Within RPA, on RPBE's structures, the (111) surface of DyZrPd6 (Fm-3m) (sites: 2) is found to have a ΔE_H* (RPA) of -0.81 eV, a RPA adsorption energy of CO of -1.18 eV and a ΔE_H* − ΔE_CO* at the RPA level of 0.36 eV.

Within RPA, on RPBE's structures, the (010) surface of LaSnBi (Cmcm) (sites: 1) is found to have a ΔE_H* (RPA) of -0.08 eV.

Within RPA, on RPBE's structures, the (130) surface plane of ZrRh$_2$Si (No. 63) is found to have a ΔE_H* (RPA) of -0.61 eV.

The (001) surface plane of Pd$_5$HfGe (No. 123) was studied in RPA, on RPBE's structures, where its ΔE_H* (RPA) equals -0.35 eV, its RPA adsorption energy of CO equals -0.57 eV and its ΔE_H* − ΔE_CO* at the RPA level equals 0.22 eV.

Within RPA, on RPBE's structures, the (112) surface plane of Al$_6$MoZr (No. 123) (sites: 1) is found to have a ΔE_H* (RPA) of -0.62 eV.

Within RPA, on RPBE's structures, the (001) surface plane of Cd$_3$AuPd$_4$ (No. 47) is found to have a ΔE_H* (RPA) of 0.02 eV, a RPA adsorption energy of CO of -0.93 eV and a ΔE_H* − ΔE_CO* at the RPA level of 0.95 eV.

Within RPA, on RPBE's structures, the (111) surface plane of BeCu$_7$ (No. 225) (sites: 1) is found to have a ΔE_H* (RPA) of -0.34 eV, a RPA adsorption energy of CO of -0.47 eV and a ΔE_H* − ΔE_CO* at the RPA level of 0.12 eV.

Within RPA, on RPBE's structures, the (011) surface plane of MnP-type PtGe (No. 62) is found to have a ΔE_H* (RPA) of -0.22 eV.

The (100) surface plane of rock-salt LaP (No. 225) (sites: 1) was studied in the study of adsorption in the RPA (on RPBE's orbitals and r2SCAN's structures), where its ΔE_H* (RPA) equals 0.54 eV, its RPA adsorption energy of CO equals -0.19 eV and its ΔE_H* − ΔE_CO* at the RPA level equals 0.73 eV.

Within the study of adsorption in the RPA (on RPBE's orbitals and r2SCAN+rVV10's structures), the (110) surface plane of Rb$_2$S$_3$ (No. 36) (sites: 1) is found to have a ΔE_H* (RPA) of 0.32 eV.

The (112) surface plane of ThSi2-type YSi$_2$ (No. 141) (sites: 1) was studied in RPA, on RPBE's structures, where its ΔE_H* (RPA) equals -0.03 eV.

The (010) surface plane of ZnPdCa (No. 62) was studied in RPA, on RPBE's structures, where its ΔE_H* (RPA) equals -0.35 eV.